DFT results

| crystal | space group | case | theory | remark | result |
|---|---|---|---|---|---|
| Al3GaSb4 | Pmm2 | at 4 GPa | LAK | doubtful: the k-mesh, or the interpolation on it, may be too coarse | electronic density of states near the Fermi level (within about 0.2 eV) 0.434 states/eV per atom |
| Ga3BP4 | R3m | - | PBE | - | calculated minimum vertical band gap 0.696 eV |
| B2AlP2Sb | P3m1 | - | MACE-MPA-0 (machine-learned potential) | - | C44 41.62 GPa; Voigt-Reuss-Hill Poisson ratio ν_VRH 0.305; calculated Vickers hardness (empirical relation) 6.473 GPa; isotropic aggregate VP 6.370 km/s; transverse sound velocity vt of the polycrystalline aggregate 3.377 km/s; Debye temperature from elastic wave velocities 436.1 K |
| TiMoN2 | P-6m2 | -2% biaxial strain in the (10-10) plane | PBEsol | - | electronic density of states near the Fermi level (within about 0.2 eV) 0.370 states/eV per atom; mean magnitude of the group velocity on the Fermi surface 2.227 10⁵ m/s; total energy per atom referenced to zero strain 19.43 meV per atom; mean in-plane stress σ∥ (positive = tensile) -15.82 GPa |
| Pt2SiGe | Pmc2_1 | uniaxially strained by +1.5% along [100] | PET-OMAD-S (machine-learned potential) | - | cell volume per atom 15.6 Å³ per atom |
| Fe5Li2Na6O10 | Cm | - | PBE+U | - | total magnetic moment per atom 0.78 μB/atom |
| KAlMo2O8 (potassium aluminium molybdate) | P-3m1 | at 4.5 GPa | PBEsol | - | (V − V0)/V0 -9.229 % |
| Al3AsSb2 | Imm2 | - | r2SCAN | without LO-TO splitting | highest Γ-point phonon frequency 346 cm-1 |
| Co2AgAsO4 | Pmn2_1 | - | r2SCAN | - | largest local magnetic moment (spin contribution) 2.550 Bohr magnetons |
| B32 GaLi | - | - | PBEsol | - | ρ 4.376 g cm⁻³ |
| BiMg | P-6m2 | (0001) in-plane biaxial strain of +2% | PET-OMAD-S (machine-learned potential) | - | lowest ω_opt(Γ) (< 0 if imaginary) 124.9 cm-1 |
| Zr2HfN3 | P-6m2 | - | PBE | - | electronic density of states near the Fermi level (within about 0.4 eV) 0.256 states/eV per atom |
| Fe2RuScO6 | R3 | - | PET-OMat-S (machine-learned potential) | without LO-TO splitting | highest Γ-point phonon frequency 599 cm-1 |
| RuCo2NiSi8 | R3m | -3% uniaxial strain along [1-100] | LDA | - | electronic density of states near the Fermi level (within about 0.4 eV) 0.323 states/eV per atom |
| In2Ga2Se3Te | P3m1 | +0.75% shear strain between [1-100] and [0001] | rev-vdW-DF2 | - | total energy per atom referenced to zero strain 0.047 meV per atom; shear component of the stress tensor 0.066 GPa |
| Sn6In3AgAu2 | Cm | - | PBEsol | - | average nearest-neighbor distance at the 8-coordinate Ag site 2.992 Å |
| Al5P4As | I-4 | in the unit cell of Al5P4Sb | PBEsol | without LO-TO splitting | highest Γ-point phonon frequency 405 cm-1 |
| Pd6PtEu3B2 | R-3m | - | PBE+U | - | largest local magnetic moment (spin contribution) 6.750 Bohr magnetons |
| Al2InSc2N5 | Immm | uniaxially strained by -1.5% along [100] | PBEsol | - | conduction-band effective mass 0.65 m_0 |
| GaCaGeH | P3m1 | - | PBE | doubtful | mean distance to the closest neighbouring atom 2.103 Å |
| NbVC2 | P-6m2 | - | PBE | - | electronic density of states near the Fermi level (within about 0.2 eV) 0.778 states/eV per atom; mean magnitude of the group velocity on the Fermi surface 2.902 10⁵ m/s; spin polarization ratio near the Fermi energy 4.63 %; largest local magnetic moment (spin contribution) 0.414 Bohr magnetons |
| PtPdCo2Si4 | Pm | -2% uniaxial strain along [010] | PBEsol | - | N(EF) 0.296 states/eV per atom |
| Cs5RbFe2O5 | Cm | - | r2SCAN | - | total magnetic moment per atom 0.00 μB/atom |
| InGe2SbS5 | - | sheet | RPBE | doubtful | EA 5.08 eV |